Computed values

Tl$_{2}$O(0001)/hexagonal MoTe$_{2}$(0001) interface
functional: r2SCAN+rVV10 with HSE06 band edges
valence offset (film less substrate): -0.107 eV
conduction offset (film less substrate): -0.352 eV

SiS$_{2}$(010)/WSe$_{2}$(0001) interface
functional: r2SCAN+rVV10 with HSE06 band edges
valence offset (film less substrate): -1.83 eV
conduction offset (film less substrate): 0.629 eV

CaCN$_{2}$(01-12)/PbTe(110) interface
functional: r2SCAN+rVV10 with HSE06 band edges
valence offset (film less substrate): -1.23 eV
conduction offset (film less substrate): 3.24 eV

Immm CsS(011) on I4122 CdAs2(100)
functional: r2SCAN+rVV10 with HSE06 band edges
valence offset (film less substrate): -0.489 eV
conduction offset (film less substrate): 1.30 eV

SrV$_{2}$O$_{6}$(100)/cubic ZrO$_{2}$(111) interface
functional: r2SCAN+rVV10 with HSE06 band edges
valence offset (film less substrate): -2.80 eV
conduction offset (film less substrate): -3.59 eV

B$_{6}$As(01-12)/CuAlS$_{2}$(101) interface
functional: r2SCAN+rVV10 with HSE06 band edges
valence offset (film less substrate): 0.0303 eV
conduction offset (film less substrate): 0.286 eV

RuTe$_{2}$(100)/Si(110) interface, lattice match 2
functional: r2SCAN+rVV10 with HSE06 band edges
valence offset (film less substrate): -0.752 eV
conduction offset (film less substrate): -1.17 eV

Fm-3m CaS(100) on Fdd2 PdF4(100)
functional: r2SCAN+rVV10 with HSE06 band edges
valence offset (film less substrate): 1.24 eV
conduction offset (film less substrate): 1.68 eV

PtGeSe(010)/CuAlTe$_{2}$(001) interface
functional: r2SCAN+rVV10 with HSE06 band edges
valence offset (film less substrate): -0.384 eV
conduction offset (film less substrate): -1.60 eV

R-3m LiRhO2(0001) on R3m MoS2(0001)
functional: r2SCAN+rVV10 with HSE06 band edges
valence offset (film less substrate): -0.0651 eV
conduction offset (film less substrate): 1.91 eV

SnO$_{2}$(100)/AgSbF$_{6}$(100) interface
functional: r2SCAN+rVV10 with HSE06 band edges
valence offset (film less substrate): -1.18 eV
conduction offset (film less substrate): -1.66 eV

SrSb$_{2}$O$_{6}$(11-20)/SrMnO$_{3}$(111) interface
functional: r2SCAN+rVV10 with HSE06 band edges
valence offset (film less substrate): -1.05 eV
conduction offset (film less substrate): 1.85 eV

ZnGa$_{2}$O$_{4}$(100)/ZnRh$_{2}$O$_{4}$(100) interface
functional: r2SCAN+rVV10 with HSE06 band edges
valence offset (film less substrate): -1.95 eV
conduction offset (film less substrate): -0.466 eV

SnSe(010) (Cmcm)/LaOS(201) interface
functional: r2SCAN+rVV10 with HSE06 band edges
valence offset (film less substrate): 1.10 eV
conduction offset (film less substrate): -0.924 eV

cubic ZnS(110)/MgGeAs$_{2}$(100) interface
functional: r2SCAN+rVV10 with HSE06 band edges
valence offset (film less substrate): -1.37 eV
conduction offset (film less substrate): 0.524 eV

R-3 Y6WO12(01-12) on P42/mmc PtS(110)
functional: r2SCAN+rVV10 with HSE06 band edges
valence offset (film less substrate): -2.65 eV
conduction offset (film less substrate): 0.202 eV

BeTe(110)/Sc$_{2}$O$_{3}$(110) interface
functional: r2SCAN+rVV10 with HSE06 band edges
valence offset (film less substrate): 2.94 eV
conduction offset (film less substrate): -0.359 eV

Si(111)/SiO$_{2}$(101) (I-42d) interface
functional: r2SCAN+rVV10 with HSE06 band edges
valence offset (film less substrate): 4.22 eV
conduction offset (film less substrate): -2.49 eV
experiment: the interface of Si with SiO2: conduction band offset = 3.13 eV (SiO2's edge is the higher); the interface of SiO2 with Si: valence band offset = 4.7 eV (Si's edge is the higher, barrier for hole injection into gate oxide)

ScCl$_{3}$(0001)/hexagonal MoTe$_{2}$(0001) interface
functional: r2SCAN+rVV10 with HSE06 band edges
valence offset (film less substrate): -3.73 eV
conduction offset (film less substrate): 0.214 eV

GaP(111)B/CaI$_{2}$(0001) interface
functional: r2SCAN+rVV10 with HSE06 band edges
valence offset (film less substrate): 2.47 eV
conduction offset (film less substrate): 0.406 eV

CaMoO$_{4}$(001)/Ag$_{2}$ZnSnS$_{4}$(001) interface
functional: r2SCAN+rVV10 with HSE06 band edges
valence offset (film less substrate): -3.06 eV
conduction offset (film less substrate): 0.430 eV

Sc$_{2}$S$_{3}$(001)/GeS(001) interface
functional: r2SCAN+rVV10 with HSE06 band edges
valence offset (film less substrate): -0.822 eV
conduction offset (film less substrate): -0.578 eV

MgAl$_{2}$Se$_{4}$(0001)/CaZnF$_{4}$(112) interface
functional: r2SCAN+rVV10 with HSE06 band edges
valence offset (film less substrate): 4.72 eV
conduction offset (film less substrate): -1.15 eV

Ca$_{3}$SnO(110)/Ba$_{2}$ZnBi$_{2}$(010) interface
functional: r2SCAN+rVV10 with HSE06 band edges
valence offset (film less substrate): 0.278 eV
conduction offset (film less substrate): 0.487 eV

NiF$_{2}$(110)/SiC$_{2}$N$_{4}$(110) interface
functional: r2SCAN+rVV10 with HSE06 band edges
valence offset (film less substrate): 0.197 eV
conduction offset (film less substrate): 0.623 eV

Fm-3m GeTe(111) on I4/mmm Li2CN2(100)
functional: r2SCAN+rVV10 with HSE06 band edges
valence offset (film less substrate): 1.88 eV
conduction offset (film less substrate): -2.75 eV

MgO(100)/InI(010) interface
functional: r2SCAN+rVV10 with HSE06 band edges
valence offset (film less substrate): -1.76 eV
conduction offset (film less substrate): 3.52 eV

SnTe(100)/MgF$_{2}$(100) interface
functional: r2SCAN+rVV10 with HSE06 band edges
valence offset (film less substrate): 7.18 eV
conduction offset (film less substrate): -2.19 eV

LaInO$_{3}$(001)/CuInSe$_{2}$(110) interface, lattice match 2
functional: r2SCAN+rVV10 with HSE06 band edges
valence offset (film less substrate): -1.80 eV
conduction offset (film less substrate): 1.81 eV

GaS(0001)/CaCrO$_{4}$(100) interface
functional: r2SCAN+rVV10 with HSE06 band edges
valence offset (film less substrate): 2.41 eV
conduction offset (film less substrate): 1.13 eV

InGaO$_{3}$(0001)/SiS$_{2}$(100) interface
functional: r2SCAN+rVV10 with HSE06 band edges
valence offset (film less substrate): -3.12 eV
conduction offset (film less substrate): -3.70 eV

Pm-3m PbTiO3(100) on F-43m ZnSe(100)
functional: r2SCAN+rVV10 with HSE06 band edges
valence offset (film less substrate): -0.854 eV
conduction offset (film less substrate): -0.489 eV